Calculations on HfZr2GeS8 [Pmm2, no. 25] with RPBE (remark: doubtful: it includes the strain energy of another functional's geometry) yield a formation energy from the elements of -1.1 eV/atom.
With SevenNet-0 (machine-learned potential), we obtain for MgYGa [P-62m] a formation energy from the elements of -0.5 eV/atom.
With PBE+D3(BJ), we obtain for SbNbAs2Cl2 [P3m1, no. 156] a formation energy from the elements of -0.3 eV/atom.
With SevenNet-0 (machine-learned potential), we obtain for HfO2 [P42/nmc] a formation energy from the elements of -3.5 eV/atom. Experimentally, HfO2 (monoclinic, P21/c) has a formation enthalpy of -1113 kJ/mol (298 K).